ullmannite-type PdSbS | DFT (r2SCAN) | density 7.10 g/cm³ | energy above competing phases -45 meV/atom | cohesive energy 3.65 eV/atom | states at Fermi level 0.35 per eV per atom
Mn4AlBi4 [I4/m] | a learned potential, on slabs that it relaxed and DFT didn't | mean surface energy of the equilibrium shape, from slabs that a learned potential relaxed and DFT didn't 0.52 J/m² | share of the equilibrium shape on its main form of face, from slabs that a learned potential relaxed and DFT didn't 60 % | flatness of the equilibrium shape, from slabs that a learned potential relaxed and DFT didn't 1 | elongation of the equilibrium shape, from slabs that a learned potential relaxed and DFT didn't 1.97 | sphericity of the equilibrium shape, from slabs that a learned potential relaxed and DFT didn't 0.87